Calculated properties

1. arsenic dioxide in P21/m, no. 11: r2SCAN+rVV10 As 4s electron count per atom (filled states) 1.0, As 4s-band center vs. VBM (occupied states) -7.58 eV, As 4p electron count per atom (filled states) 1.4, As 4p-band center vs. VBM (occupied states) -4.80 eV, O 2p electron count per atom (filled states) 4.9, O 2p-band center vs. VBM (occupied states) -3.11 eV
2. Y3NbCo8 in R3m, no. 160: r²SCAN average Bader charge of Y 1.46 e, average Bader charge of Nb 0.83 e, average Bader charge of Co -0.65 e